Simulation summary

The Nb_Zr–N_O complex in m-zirconia (charge +1, spin 1/2, on the O site with 3 Zr at a mean 2.09 Å, about C1 symmetry, nucleus: Nb with 6 O at 1.91 to 2.23 Å and 1 N at 2.02 Å, part of the defect, 2.02 Å from the atom with the most spin) was studied in hybrid DFT (HSE06) (remark: transition-metal guests' couplings missed their lab check; this charge is never the stable one), where its smallest-magnitude principal value of the ⁹³Nb hyperfine tensor equals -40.9 MHz, its intermediate-magnitude principal value of the ⁹³Nb hyperfine tensor equals -45.6 MHz, its ⁹³Nb principal hyperfine coupling constant of largest magnitude equals -52.0 MHz and its core-polarization contribution to the ⁹³Nb isotropic hyperfine coupling constant equals 1.49 MHz.